formula	system	functional	remark	result
amorphous InGaZnO4	O atom (bonded to 1 In, 1 Ga and 1 Zn; 3.53 Å from the defect) at interstitial H (charge -1; as a hydroxyl; nearest metals In at 2.6 Å, Zn at 2.6 Å, Ga at 2.7 Å, Ga at 2.8 Å and In at 3.0 Å)	LAK on r2SCAN geometries	such values missed their lab check; a learned potential made the glass; metals trap two of the electrons, and in HSE06 such forms are almost never as stable as charge +1; includes a lasting rearrangement of the glass	¹⁷O quadrupolar coupling constant C_Q 5.47 MHz
non-crystalline In–Ga–Zn oxide with [In]:[Ga]:[Zn] = 2:1:1	O atom (of a hydroxyl; neighbours Ga at 1.87 Å (which has 4 O), Ga at 1.94 Å (6 O); H at 1.007 Å; 1.01 Å from the defect) at interstitial H (charge +1; as a hydroxyl; nearest metals Ga at 2.3 Å, In at 2.4 Å, Ga at 2.5 Å, Ga at 2.8 Å and In at 3.0 Å)	LAK on r2SCAN geometries	such values missed their lab check; a learned potential made the glass	¹⁷O quadrupolar coupling constant C_Q 5.83 MHz; quadrupolar asymmetry parameter η_Q 0.50
amorphous In-Ga-Zn oxide (In:Ga:Zn = 10:1:1)	O atom (bonded to 3 In; 3.45 Å from the defect) at an O vacancy (charge 0; the missing O was bonded to 3 In; nearest metals In at 1.5 Å, In at 1.9 Å, In at 2.6 Å, In at 3.0 Å and In at 3.5 Å)	HSE06 on r2SCAN geometries	such values missed their lab check; a learned potential made the glass	¹⁷O quadrupolar coupling constant C_Q 5.28 MHz